{"formula": "AgZn₆AlTe₂S₆", "sg": "Cm", "xc": "the study of doping limits (r2SCAN, against HSE06's band edges)", "n-type doping limit below the conduction band minimum [eV]": 1.08, "E_pin(p-type) − E_VBM [eV]": 0.74, "lower of the two doping limits, each measured into the gap from its band edge [eV]": 0.74}
{"formula": "Ge₄Se₉", "sg": "Pca2₁", "xc": "the study of doping limits (r2SCAN+rVV10, against HSE06's band edges)", "n-type doping limit below the conduction band minimum [eV]": 0.11, "E_pin(p-type) − E_VBM [eV]": 0.07}
{"formula": "NaMg₂GaTe₄", "sg": "Pnma", "xc": "the study of doping limits (r2SCAN+rVV10, against HSE06's band edges)", "n-type doping limit below the conduction band minimum [eV]": 0.80, "E_pin(p-type) − E_VBM [eV]": 0.82, "lower of the two doping limits, each measured into the gap from its band edge [eV]": 0.80}
{"formula": "K₆TaNb₅O₁₈", "sg": "Pmm2", "xc": "the study of doping limits (r2SCAN, against HSE06's band edges)", "n-type doping limit below the conduction band minimum [eV]": -1.29}